rev-vdW-DF2 predicts that CuFeI₄ in #8 has a shortest distance from I to its first shell of neighbours of 2.657 Å and a longest distance from I to its first shell of neighbours of 2.849 Å.

PBE+D3(BJ) gives LiInBr₂I₂ in #10 a shortest distance from I to its first shell of neighbours of 2.929 Å and a longest distance from I to its first shell of neighbours of 2.950 Å.

PBE+D3(BJ) predicts that SbSI (antimony sulphoiodide) in #11 has a shortest distance from I to its first shell of neighbours of 3.115 Å and a longest distance from I to its first shell of neighbours of 3.395 Å.